Formula & Space group & Functional & Result \\
\hline
TaNi$_5$ & C2/m, No. 12 & MACE-MPA-0 (machine-learned potential) & volume per atom 12.0 Å³/atom \\
Ba$_2$Ta$_2$O$_7$ & Imma, No. 74 & HSE06 & density 7.660 g/cc; mean nearest-neighbour distance 2.078 Å; unit-cell parameter a 7.631 Å; length of lattice vector b 10.68 Å; cell length c 7.965 Å; mean distance d$_{avg}$ of the 6 nearest atoms from the Ta site 2.000 Å \\
BaMgZn$_2$Al$_2$ & P-3m1, No. 164 & PBEsol & resistivity–mean free path product in the basal plane 16.20 10⁻¹⁶ Ω m²; (ρλ)_c 19.72 10⁻¹⁶ Ω m²; ν$_H$ 0.248; polycrystalline P-wave velocity 4.569 km/s; polycrystalline transverse sound velocity 2.644 km/s; elastic-constant Debye temperature T$_D$ 310.7 K \\
ScPt$_2$Zn$_3$ & P6/mmm, No. 191 & PET-MAD-S 1.6 (machine-learned potential) & volume per atom 16.2 Å³/atom \\